Calculated properties

Compound  Case  Functional  Remark  Result
amorphous GeO2  reaction Ge-O + HCl → Ge-Cl + H-O of one molecule with one Ge-O bond, at one 1.74 Å bond picked as typical, with the attacked Ge bonded to 4 O, and the leaving O to 2 Ge at an angle of 126° to the bond, with the molecule beside it, before it reacts  r²SCAN+rVV10  a learned potential made the glass  QTAIM charge of the attacked Ge center 2.50 e; Bader charge of the leaving oxygen -1.26 e; partial charge (Bader) on the molecule's Cl -0.35 e; transferred-H Bader charge 0.36 e
amorphous GeS2  reaction Ge-S + HBr → Ge-Br + H-S of one molecule with one Ge-S bond, at one 2.14 Å bond picked for a low product, with the attacked Ge bonded to 3 S, and the leaving S to 2 Ge at an angle of 104° to the bond, in the product  r²SCAN+rVV10  a learned potential made the glass; the molecule splits at another bond first; the attacked bond doesn't fully break  QTAIM charge of the attacked Ge center 1.41 e; Bader charge of the leaving sulfur -0.36 e; partial charge (Bader) on the molecule's Br -0.38 e; transferred-H Bader charge 0.10 e
GeSe in the amorphous state  reaction Ge-Se + H2O → Ge-OH + H-Se of one molecule with one Ge-Se bond, at one 2.37 Å bond picked as typical, with the attacked Ge bonded to 2 Se and 2 Ge, and the leaving Se to 2 Ge at an angle of 107° to the bond, before the molecule comes  r²SCAN+rVV10  a learned potential made the glass  QTAIM charge of the attacked Ge center 0.53 e; Bader charge of the leaving selenium -0.63 e
amorphous GeSe2  reaction Ge-Se + H2O → Ge-OH + H-Se of one molecule with one Ge-Se bond, at one 2.34 Å bond picked for a low transition state, with the attacked Ge bonded to 4 Se, and the leaving Se to 2 Ge at an angle of 103° to the bond, before the molecule comes  r²SCAN+rVV10  a learned potential made the glass  QTAIM charge of the attacked Ge center 1.00 e; Bader charge of the leaving selenium -0.48 e